Simulation summary

When AuGeSb (No. 216) (+3% strain applied along the [110] axis) is calculated with rev-vdW-DF2, the DOS near EF (about ±0.2 eV) is 0.297 states/eV per atom, the mean Fermi velocity ⟨vF⟩ is 7.547 10⁵ m/s, the strain energy Es is 1.905 meV atom⁻¹ and the axial stress under uniaxial loading (tensile positive) is 1.009 GPa. When Fe4PtPd (F-43m) (spins parallel) is calculated with mBEEF, the DOS near EF (about ±0.2 eV) is 0.514 states/eV per atom and the largest on-site spin moment is 2.814 Bohr magnetons. We ran r²SCAN+rVV10 on Cd2Ca6N (No. 225) (remark: doubtful) and found that its DOS near EF (about ±0.2 eV) is 0.718 states/eV per atom. We ran GGA-PBEsol on CoMoTaTi (No. 216) and found that its DOS near EF (about ±0.2 eV) is 0.577 states/eV per atom, its mean Fermi velocity ⟨vF⟩ is 3.280 10⁵ m/s, its VRH shear modulus G is 100.3 GPa, its Young's modulus (Voigt–Reuss–Hill average) is 261.0 GPa, its second-order elastic constant C11 is 391.6 GPa and its second-order elastic constant C12 is 130.8 GPa.